First-principles data

We ran r²SCAN on Ge₃Si₃N₈ [No. 44] ((100)-plane biaxial strain: +0.75%) and found that its effective mass of electrons is 0.37 m_e.

When orthorhombic LaInO3 [Pnma] is calculated with optB88-vdW (remark: doubtful: it includes the strain energy of another functional's geometry), the E_f is -2.8 eV atom⁻¹.